Simulation summary

DFT (r2SCAN) run on Ag at the Σ7 symmetric tilt grain boundary of bcc Mo with boundary plane (321) and tilt axis [-111], A = 0.93 nm² per solute (remark: this method missed its lab check) finished: min E_seg vs. substitutional solute in bulk Mo (E_seg < 0: segregation favored) = -0.82 eV